crystal & system & theory & remark & result \\
\hline
gas-phase ion-pair formation e⁻ + HiPr-fmd → iPr-fmd⁺ (rearranged) + H⁻ + e⁻ & parent molecule: N,N'-diisopropylformamidine & B2GP-PLYP-D3(BJ)//ωB97X-D3(BJ) & not checked against measurements & reaction threshold energy from thermochemistry at 0 K 9.10 eV \\
amorphous HfO2 with 6.7 OH per nm² & reaction HfCl4 → HfCl3* + Cl* at a full inhibitor layer of butylamine (bound by BuNH2 + OH* → C4H10N* + H2O; 4.2 per nm²), less one molecule per cell,, 1.19 nm² cell & ωB97M-V//r2SCAN+rVV10 & not checked against measurements; an unconfirmed saddle; one patch of a glass that a learned potential made & transition-state level, with the zero of energy at the separated reactants -2.05 eV; activation energy from the adsorbed state 0.20 eV; ETS(inhibited) − ETS(uninhibited), each at its best site 0.49 eV \\
scission of surface-bound CHCN into surface-bound CH and CN on Cu(111) & - & harmonic transition-state theory on optB88-vdW//rev-vdW-DF2 & the same calculation in rev-vdW-DF2 missed its lab check on barriers & log10 of the forward rate constant in s⁻¹ at 200 °C -1.9; log10 of the forward rate constant in s⁻¹ at 300 °C 0.8; log10 of the forward rate constant in s⁻¹ at 400 °C 2.7; log10 of the backward rate constant in site⁻¹ s⁻¹ at 300 °C and unit coverages 4.9 \\
the second transition state in the aqueous cleavage of the Al-O bond of Al(OH)2(H2O)-OSi(OH)3 (a cluster model of a silicate of Al) by H3PO4 & 3 further explicit waters, etchant at 1 mol/L, a path on which the metal first binds the new group; at this point: 2 H transfers & B3LYP-D4/C-PCM & - & distance between the central Al and the leaving O 1.744 angstrom; magnitude of the imaginary frequency ν‡ 700 cm-1 \\
gas-phase reaction Se(OtBu)2 + NH3 → Se(NH2)(OtBu) + tBuOH & - & transition-state theory on ωB97M-V & not checked against measurements; the barrier from the reactants' complex may be much higher & common logarithm of the pseudo-unimolecular rate constant in s⁻¹ at 200 °C with the co-reactant at 100 Pa -14.9; common logarithm of the pseudo-unimolecular rate constant in s⁻¹ at 300 °C with the co-reactant at 100 Pa -11.9; common logarithm of the pseudo-unimolecular rate constant in s⁻¹ at 400 °C with the co-reactant at 100 Pa -9.8 \\
aqueous cleavage of the Si-O bond of Si(OSiH3)2(CH3)-OSiH3 (a cluster model of a low-k organosilicate) by water (helped by NH4⁺) & extra explicit waters: 3, etchant: 1 M, mechanism: associative & ωB97M-V/SMD//B3LYP-D4 & this method missed its lab check; the change with temperature is unreliable & Gibbs free energy barrier at 80 °C (largest rise from the reactants or any preceding minimum) 133.6 kJ mol⁻¹; decadic logarithm of the Eyring–Polanyi rate per bond in s⁻¹ at 80 °C with etchant at 1 mol dm⁻³ -6.9 \\
reaction of adsorbed cyclo[CCCH2CH2CHCHCHCH2] with adsorbed O to adsorbed cyclo[CCCH2CH2CCHCHCH2] and OH on Rh(211) & - & rev-vdW-DF2 & - & stretched C-H bond length in the TS geometry (bond breaking) 1.37 angstrom; forming H-O bond distance at the TS 1.19 angstrom; ν_imag of the transition state (magnitude, slab frozen) 1357 cm-1; net QTAIM charge on the adsorbate in the transition state -0.95 e; ZPE correction to Ea,fwd -0.19 eV \\
a-InGaZnO4 (low density, 5.24 g/cc) & O atom (bonded to 1 In, 1 Ga and 2 Zn; 3.99 Å from the defect) at interstitial H (charge -1; as a hydroxyl; nearest metals Zn at 2.5 Å, In at 2.7 Å, Zn at 2.7 Å, Ga at 3.0 Å and Zn at 3.2 Å) & LAK on r2SCAN geometries & such values missed their lab check; a learned potential made the glass; metals trap two of the electrons, and in HSE06 such forms are almost never as stable as charge +1; includes a lasting rearrangement of the glass & ¹⁷O NMR quadrupolar coupling parameter C_Q 2.03 MHz \\
substitutional Cl on the Si site at the Σ3 (111)[1-10] symmetric tilt grain boundary in NiSi2 (fluorite structure) & area per solute atom of 0.88 nm² & RPBE & not checked against measurements & effect of solute on work of separation, per solute atom, Rice-Wang (positive = cohesion-enhancing, negative = embrittling), ground-state solute site on either fracture surface -1.86 eV \\
wurtzite AlN with Zn on 16.7% of the cation sites and Hf on 16.7% of the cation sites & (0001) film at -1% biaxial strain, one quasi-random Al32Zn8Hf8N48 cell & r2SCAN+rVV10 & - & mean basal-plane Born effective charge of Al (⊥ c) 2.63 e; average Born effective charge of Al, ∥ c 2.75 e; mean basal-plane Born effective charge of Zn (⊥ c) 1.81 e; average Born effective charge of Zn, ∥ c 1.95 e; mean basal-plane Born effective charge of Hf (⊥ c) 3.64 e; average Born effective charge of Hf, ∥ c 4.02 e \\
amorphous gallium-zinc oxide (5:1 Ga:Zn) & O atom (bonded to 2 Ga and 1 Zn; 2.84 Å from the defect) at an O vacancy holding two H (charge 0; as two H on metals; the missing O was bonded to 3 Ga; nearest metals Ga at 1.6 Å, Ga at 2.0 Å, Ga at 2.1 Å, Ga at 3.5 Å and Ga at 3.5 Å) & DFT (r2SCAN) & such values missed their lab check; a learned potential made the glass & ¹⁷O NMR quadrupolar coupling parameter C_Q 4.12 MHz; ηQ 0.36 \\
cyclo[CH(SiCl3)CHCHCHCH] adsorbed on Si-terminated ZrSi2(021) (axes c < a < b) & - & detailed balance with unit sticking on optB88-vdW//rev-vdW-DF2 & the same calculation in rev-vdW-DF2 missed its lab check on binding energies & log10 k_des (s⁻¹) at 200 °C 3.5; log10 k_des (s⁻¹) at 300 °C 6.2; log10 k_des (s⁻¹) at 400 °C 8.0 \\
gaseous InHFCl & name: chlorofluorohydridoindium & binary-encounter-Bethe (BEB) theory on Hartree-Fock orbitals with an ωB97M-V threshold & not checked against measurements & total electron-impact ionization cross section at 12 eV 0.0312 Å²; total electron-impact ionization cross section at 15 eV 0.721 Å²; total electron-impact ionization cross section at 20 eV 2.41 Å²; total electron-impact ionization cross section at 30 eV 4.76 Å²; total electron-impact ionization cross section at 50 eV 7.06 Å²; total electron-impact ionization cross section at 70 eV 7.76 Å² \\
zinc-blende-type AlN alloyed with Ca and Ta at cation fractions of 33.3% and 16.7%, respectively & 0 GPa, Al24Ca16Ta8N48 quasirandom supercell, single configuration & HSE06 on r2SCAN+rVV10 geometries & not checked against measurements & relative energy with respect to the wurtzite phase 68.7 meV per formula unit \\
freestanding (110)-oriented monoclinic Hf0.5Zr0.5O2 (P21/c) thin film with a thickness of 8 cation layers & alternate-plane Hf/Zr ordering, ε_biaxial = +3%, bare surfaces & r2SCAN+rVV10 & not checked against measurements & bulk stress σxx at the same strain (x along the 5.43 Å in-plane cell edge, tension positive) 8.34 GPa; tension-positive in-plane stress of the strain-matched bulk at right angles to the 5.43 Å cell edge 11.37 GPa; magnitude of the in-plane shear stress along the 5.43 Å cell edge in the bulk crystal at the same strain 0.28 GPa; in-plane surface stress τ in the direction of the 5.43 Å cell vector (positive in tension) -1.16 N/m; transverse surface stress (90° to the 5.43 Å cell axis, tensile > 0) 1.09 N/m; shear surface stress along the 5.43 Å cell edge (absolute value) 0.21 N/m \\
the reaction COH* → OH* + C* on Si-terminated tetragonal WSi2(112) & - & optB88-vdW//rev-vdW-DF2 & the same calculation in rev-vdW-DF2 missed its lab check; the surface itself rearranges & activation energy from the adsorbed reactant 0.90 eV \\